DFT results

Ti2PtPdSi2 in Pmn21, (100) surface, 3.8 Å film
functional: DFT (PBE)
work function: 4.47 eV

TiTaW<sub>2</sub> in Cmm2, #35, (010)-oriented surface, 4.6 Å thick layer
functional: DFT (PBE)
work function: 4.60 eV

pyrite-type AuSb<sub>2</sub>, (001)-oriented surface, 13.6 Å thick layer
functional: DFT (PBE)
work function: 4.36 eV

NbAs in I4<sub>1</sub>md, #109, (110)-oriented surface, 6.1 Å thick layer
functional: DFT (PBE)
work function: 3.81 eV

Ta3Ge2Si4 in C222, (001) surface, 20.0 Å film
functional: DFT-LDA
work function: 4.52 eV

MgCd<sub>3</sub>, (111)-oriented film, about 10 Å thick, with indium in place of the outermost cadmium
functional: DFT (PBE)
remark: doubtful
work function: 3.80 eV

MoCo<sub>2</sub>B<sub>4</sub> in Immm, #71, (001)-oriented surface, 12.4 Å thick layer
functional: DFT (PBEsol)
work function: 5.11 eV

TiSnSe<sub>4</sub>, 2D slab
functional: DFT (PBEsol)
work function: 5.77 eV

HfSe in P-6m2, (11-20) surface, 8.7 Å film
functional: r2SCAN meta-GGA
work function: 3.53 eV

InSbSe3, neutral Sb-on-In antisite in a sheet, 20-atom cell
functional: DFT (PBEsol)
remark: doubtful
work function: 5.50 eV

Heusler TiCo2Sn in Fm-3m, (110) surface, 8.5 Å film
functional: r2SCAN meta-GGA
remark: doubtful
work function: 4.41 eV

WMo<sub>3</sub>N<sub>2</sub> in Imm2, #44, (100)-oriented surface, 4.2 Å thick layer
functional: DFT (PBEsol)
work function: 3.96 eV